r²SCAN predicts that Ni3Co2Te8 (nickel cobalt telluride) (No. 12) has a sizes of spin moments (with spin-orbit coupling, Co) of 0.36 μB.